Computed values

With DFT-PBEsol, we obtain for AsNaSe2 in R-3m, #166 (remark: without LO-TO splitting) a highest Γ-point phonon frequency of 227 cm-1.
With DFT-PBE, we obtain for MgO2Zn in R-3m, #166 (remark: without LO-TO splitting) a highest Γ-point phonon frequency of 527 cm-1.
Calculations on LiAsO2 in P4mm with MACE-MPA-0+D3(BJ) (machine-learned potential) (remark: doubtful: it relaxed to a cell whose proportions differ from the given one's by over 8%; without LO-TO splitting) yield a highest Γ-point phonon frequency of 592 cm-1.
With MACE-MPA-0 (machine-learned potential), we obtain for N3NbTa5 in Cm, #8 (remark: without LO-TO splitting) a highest Γ-point phonon frequency of 576 cm-1.